Crystal, Space group, Functional, Result
MnSnO₄, "P2/c, no. 13", r2SCAN+rVV10, calculated density 6.36 g/cm3; cohesive energy (E_coh) 5.02 eV per atom
CdAl₂SnN₄, "Pc, no. 7", DFT (r2SCAN), atomic volume 12.7 Å3/atom
SrAu₂O₄, "I4₁/a, no. 88", r2SCAN+rVV10, magnetic moment 0.00 μ_B/atom
MnAl₂Te₄, "I-42m, no. 121", r2SCANh, largest site-resolved magnetic moment 4.46 Bohr magnetons; μ0M 0.00 T